amorphous Nb2O5 network, one triplet O2 molecule, single-cell bottleneck, center-to-nearest-atom distance 1.9 Å in the pristine glass, closest gas–glass approach 2.32 Å between O and O / r2SCAN on r2SCAN+rVV10 geometries (remark: not checked against measurements; a learned potential made the glass; the search can miss sites where the gas takes an electron or reacts; what the saddle joins is unconfirmed; the top is approximate, as no saddle converged) / activation energy for permeation, from the gas phase to the top of the easiest path through the glass 2.38 eV / diffusion activation energy ED (maximum along the most favourable pathway through the glass, measured from the most stable site) 2.18 eV